First-principles data

According to r²SCAN + Landauer transport, the bcc Mo(110) / 7.1 N atoms per nm² / bcc W(110) junction (bottom-up layer order, up to 0.3% applied strain, close-packed rows parallel) (remark: this method missed its lab check on sharp joins of pure metals; an idealized interface) has an areal resistance of 1.06 fΩ m², a mean electron reflection probability for incidence from the lower Mo of 59.0 %, a mean reflection coefficient for electrons arriving from the top W layer of 41.3 % and a Landauer conductance per unit area of 0.4736 ×10¹⁵ S/m². According to RPBE//rev-vdW-DF2, HCHO* on Al/Ir-terminated IrAl(110) (remark: the same calculation in rev-vdW-DF2 missed its lab check) has a surface binding energy of the adsorbate, E_b (negative if bound) of -0.58 eV and a formation energy relative to CH4(g), H2O(g) and H2(g) of 1.78 eV.